DFT results

| Crystal | Space group | Theory | Remark | Formation energy [eV per atom] |
|---|---|---|---|---|
| PbHgSSe | P3m1, trigonal | DFT-PBEsol | - | -0.34 |
| HgZn₂SeTe₂ | Cm, monoclinic | DFT (LDA) | doubtful: it includes the strain energy of another functional's geometry | -0.33 |
| Ti₃TaNb₃C₇ (titanium tantalum niobium carbide) | R3m, rhombohedral | DFT-HSE06 | - | -0.87 |
| In₂SbTe | P4/mmm, tetragonal | MACE-MPA-0 (machine-learned potential) | - | -0.18 |
| GeSiC₃ | Imm2, orthorhombic | DFT-r2SCAN | - | 0.49 |
| La₂C₂O | C2/c, monoclinic | DFT (LDA) | doubtful: it includes the strain energy of another functional's geometry | -1.20 |
| Ba₂SiSe₂S₂ | P2₁/m, monoclinic | DFT-HSE06 | - | -1.70 |
| In₈Al₄P₆SbAs₅ | Cm, monoclinic | DFT-PBEsol | - | -0.25 |
| VMoP₂ (vanadium molybdenum phosphide) | P-3m1, trigonal | PET-MAD-S 1.6 (machine-learned potential) | - | -0.79 |
| Ca₃MgB₁₆ (calcium magnesium boride) | Pm, monoclinic | DFT-r2SCAN | - | -0.32 |
| KCaBr₃ (potassium calcium bromide) | R-3, rhombohedral | TM | doubtful: it includes the strain energy of another functional's geometry | -2.13 |
| Ce₂PtRh₅B₂ (cerium platinum rhodium boride) | I4/mmm, tetragonal | DFT-PBEsol | - | -0.72 |